Sb substituting for Ta in amorphous Ta40W35Si25 (mean across local environments, one per site) was studied in r2SCAN meta-GGA (remark: not checked against measurements; a learned potential made the glass; only 1 site gave a value; sites were chosen for an easy hop of the host's atom), where its binding energy of the solute–V_Ta pair at neighbouring sites (positive = bound) equals 0.67 eV, its migration barrier into a neighboring Ta vacancy equals 0.09 eV and its activation energy of the vacancy hop relative to that of Ta itself (difference in barriers minus vacancy binding) equals -1.05 eV.

Within r2SCAN meta-GGA, Y substituting for Ta in amorphous Ta39Al14N47 (mean across local environments, one per site) (remark: not checked against measurements; a learned potential made the glass; some hops don't start from their lowest state; sites were chosen for an easy hop of the host's atom) is found to have a binding energy of the solute–V_Ta pair at neighbouring sites (positive = bound) of 0.34 eV, a migration barrier into a neighboring Ta vacancy of 0.82 eV and an activation energy of the vacancy hop relative to that of Ta itself (difference in barriers minus vacancy binding) of -1.21 eV.

Li substituting for Ta in amorphous Ta39Al14N47 (mean across local environments, one per site) was studied in r2SCAN meta-GGA (remark: not checked against measurements; a learned potential made the glass; sites were chosen for an easy hop of the host's atom), where its binding energy of the solute–V_Ta pair at neighbouring sites (positive = bound) equals -0.59 eV, its migration barrier into a neighboring Ta vacancy equals 0.28 eV and its activation energy of the vacancy hop relative to that of Ta itself (difference in barriers minus vacancy binding) equals -0.83 eV.

Within PBEsol on r²SCAN geometries, K substituting for Ta in amorphous TaN (mean across local environments, one per site) (remark: not checked against measurements; a learned potential made the glass; some hops don't start from their lowest state; some hops differ from the host atom's; only 1 site gave a value; sites were chosen for an easy hop of the host's atom) is found to have a binding energy of the solute–V_Ta pair at neighbouring sites (positive = bound) of 0.75 eV.